Simulation summary

LAK ΔSCF on r2SCAN geometries predicts that the metal atom (of those within 4 Å) whose 1s level changes most at interstitial H (charge +1) in am-InGaZnO4 (remark: not checked against measurements; a learned potential made the glass; without the cell's charged background, about 0.2 eV higher per unit of positive charge; some sites aren't minima in HSE06; some sites include a lasting rearrangement of the glass) has an avg. ΔBE(Zn 2p) (25 Zn sites, vs. mean Zn BE of the defect-free film) of 0.12 eV, a minimum Zn 2p core-level shift (CLS) across 25 Zn sites, referenced to the mean Zn binding energy in the defect-free film of -0.45 eV, a highest Zn 2p core-level shift among 25 Zn sites, relative to the mean Zn 2p binding energy of the defect-free film of 0.70 eV, a Zn 2p core-level shift (CLS) averaged over the 16 sites with 4 O as bonded neighbours and referenced to the mean Zn binding energy in the defect-free film of 0.11 eV and a Zn 2p core-level shift (CLS) averaged over the 8 sites with 5 O as bonded neighbours and referenced to the mean Zn binding energy in the defect-free film of 0.07 eV.